We ran r2SCAN+rVV10 on C6H13CdNO9 (P21, no. 4) and found that its average Bader charge of N is -1.20 e, its average Bader charge of H is 0.42 e, its average Bader charge of Cd is 1.42 e, its average Bader charge of C is 0.93 e and its average Bader charge of O is -1.25 e.
We ran DFT (r2SCAN) on BaAg2SiF8 (P2/m, no. 10) and found that its average Bader charge of Ag is 0.80 e, its average Bader charge of Ba is 1.73 e, its average Bader charge of Si is 3.41 e and its average Bader charge of F is -0.84 e.
When La4AuAsSe2 (P2/m, no. 10) is calculated with r2SCAN+rVV10, the average Bader charge of La is 1.59 e, the average Bader charge of Au is -1.66 e, the average Bader charge of As is -1.80 e and the average Bader charge of Se is -1.45 e.
When Ca3Ag2Au2 (Cmmm, no. 65) is calculated with DFT (r2SCAN), the average Bader charge of Ca is 1.38 e, the average Bader charge of Ag is -1.01 e and the average Bader charge of Au is -1.06 e.
We ran r2SCAN+rVV10 on germanium diphosphide (Pbam, no. 55) and found that its average Bader charge of Ge is 0.66 e and its average Bader charge of P is -0.33 e.
When Ba8Ta7O24 (P3m1, no. 156) is calculated with DFT (r2SCAN), the average Bader charge of Ba is 1.60 e, the average Bader charge of Ta is 2.76 e and the average Bader charge of O is -1.34 e.
When Ca5MgAg6 (Immm, no. 71) is calculated with DFT (r2SCAN), the average Bader charge of Ca is 1.33 e, the average Bader charge of Mg is 1.47 e and the average Bader charge of Ag is -1.36 e.
When La5GeSi2 (I4/mcm, no. 140) is calculated with DFT (r2SCAN), the average Bader charge of La is 1.04 e, the average Bader charge of Ge is -1.96 e and the average Bader charge of Si is -1.62 e.
We ran DFT (r2SCAN) on FePdAs6 (C2/m, no. 12) and found that its average Bader charge of Fe is 0.28 e, its average Bader charge of Pd is -0.14 e and its average Bader charge of As is -0.02 e.
When K2CuBr2Cl2 (Fmmm) is calculated with r2SCAN+U+rVV10, the average Bader charge of K is 0.85 e, the average Bader charge of Cu is 0.86 e, the average Bader charge of Br is -0.61 e and the average Bader charge of Cl is -0.67 e.
We ran DFT (r2SCAN) on K2Li2PuS4 (C2/m, no. 12) and found that its average Bader charge of K is 0.82 e, its average Bader charge of Li is 0.87 e, its average Bader charge of Pu is 1.96 e and its average Bader charge of S is -1.34 e.
We ran DFT (r2SCAN) on Fe2Pt3Cu (P4/mmm) and found that its average Bader charge of Fe is 0.81 e, its average Bader charge of Pt is -0.66 e and its average Bader charge of Cu is 0.36 e.
We ran DFT (r2SCAN) on HoZnPO (R-3m, no. 166) and found that its average Bader charge of Ho is 2.08 e, its average Bader charge of Zn is 0.65 e, its average Bader charge of P is -1.31 e and its average Bader charge of O is -1.42 e.
When LaAcI5 (P21/m, no. 11) is calculated with r2SCAN+rVV10, the average Bader charge of La is 1.62 e, the average Bader charge of Ac is 1.81 e and the average Bader charge of I is -0.69 e.
We ran DFT (r2SCAN) on orthorhombic langbeinite-type K2Cd2(SO4)3 and found that its average Bader charge of K is 0.90 e, its average Bader charge of Cd is 1.50 e, its average Bader charge of S is 4.08 e and its average Bader charge of O is -1.42 e.
We ran DFT (r2SCAN) on VPtGe (P21/m, no. 11) and found that its average Bader charge of V is 0.90 e, its average Bader charge of Pt is -1.00 e and its average Bader charge of Ge is 0.09 e.
We ran DFT (r2SCAN) on Sc3NiAg (Fmmm, no. 69) and found that its average Bader charge of Sc is 1.37 e, its average Bader charge of Ni is -2.38 e and its average Bader charge of Ag is -1.73 e.
When Zr4Cr (I4/m) is calculated with DFT (r2SCAN), the average Bader charge of Zr is 0.26 e and the average Bader charge of Cr is -1.06 e.
When Na2NiMn2O6 (C2/m, no. 12) is calculated with r2SCAN+U, the average Bader charge of Na is 0.88 e, the average Bader charge of Ni is 1.29 e, the average Bader charge of Mn is 1.98 e and the average Bader charge of O is -1.17 e.
When Ca2MnZrO6 (P21/c, no. 14) is calculated with r2SCAN+U, the average Bader charge of Ca is 1.60 e, the average Bader charge of Mn is 2.04 e, the average Bader charge of Zr is 2.61 e and the average Bader charge of O is -1.31 e.
We ran DFT (r2SCAN) on CuNi2S4 (Cmmm) and found that its average Bader charge of Cu is 0.61 e, its average Bader charge of Ni is 0.75 e and its average Bader charge of S is -0.53 e.
When SrMg2Ga (Cmcm, no. 63) is calculated with DFT (r2SCAN), the average Bader charge of Sr is 1.26 e, the average Bader charge of Mg is 0.85 e and the average Bader charge of Ga is -2.95 e.
When NbBr2Cl2 (Immm) is calculated with r2SCAN+rVV10, the average Bader charge of Nb is 1.97 e, the average Bader charge of Br is -0.46 e and the average Bader charge of Cl is -0.52 e.
When BaVF5 (C2/c, no. 15) is calculated with r2SCAN+U, the average Bader charge of Ba is 1.76 e, the average Bader charge of V is 2.13 e and the average Bader charge of F is -0.78 e.